Simulation summary

Task: estimate the r2SCAN+rVV10 result for Tl2Au2P2Se6 (C2/m).
Answer: mean phonon frequency (Tl) 36 cm-1, mean phonon frequency (Au) 73 cm-1, mean phonon frequency (P) 372 cm-1 and mean phonon frequency (Se) 135 cm-1